{"compound": "bond-breaking step that turns adsorbed Al(CH3)3Cl into adsorbed Al(CH3)3 plus chlorine adatom on Al/Ir-terminated IrAl(110)", "method": "rev-vdW-DF2", "remark": "this method missed its lab check; further bonds break past the saddle", "activation energy from the adsorbed reactant [eV]": 0.16}
{"compound": "TaHCl4(ads) → TaCl4(ads) + H(ads) on Al-terminated Al3Ta(110)", "method": "RPBE//rev-vdW-DF2", "activation energy from the adsorbed reactant [eV]": 0.45}
{"compound": "conversion of adsorbed Mo(NH3)Cl4 to adsorbed Mo(HCl)(NH2)Cl3 on Mo/N-terminated β-Mo2N(001)", "method": "RPBE//rev-vdW-DF2", "activation energy from the adsorbed reactant [eV]": 1.42}
{"compound": "reaction cyclo[CH2CH2CH2CHCH2CH2CHCH]* → cod* + H* on Si-terminated PtSi(011) (axes b < a < c)", "system": "cod: 1,5-cyclooctadiene", "method": "RPBE//rev-vdW-DF2", "activation energy from the adsorbed reactant [eV]": 1.80}
{"compound": "isomerization of adsorbed cyclo[CH2CHCHCHCHCH] to adsorbed open-chain CH2CHCHCHCHCH on the (111) surface of copper", "method": "optB88-vdW//rev-vdW-DF2", "remark": "the same calculation in rev-vdW-DF2 missed its lab check", "activation energy from the adsorbed reactant [eV]": 1.84}
{"compound": "decomposition of adsorbed SiF to F and Si adatoms over nickel/silicon-terminated NiSi(111)", "method": "rev-vdW-DF2", "remark": "this method missed its lab check; the surface itself rearranges; only an estimate, as no saddle converged", "activation energy from the adsorbed reactant [eV]": 0.83}
{"compound": "the reaction CH3C(CH2)CH2* → tmm* + H* on Si-terminated tetragonal MoSi2(112)", "system": "tmm: trimethylenemethane", "method": "r2SCAN+rVV10//rev-vdW-DF2", "remark": "the same calculation in rev-vdW-DF2 missed its lab check", "activation energy from the adsorbed reactant [eV]": 0.96}
{"compound": "the reaction Mo(C6H6)* → Mo* + C6H6* on Mo(111)", "method": "rev-vdW-DF2", "remark": "this method missed its lab check; the saddle has no imaginary mode on a rigid slab; an earlier saddle may be higher", "activation energy from the adsorbed reactant [eV]": 0.93}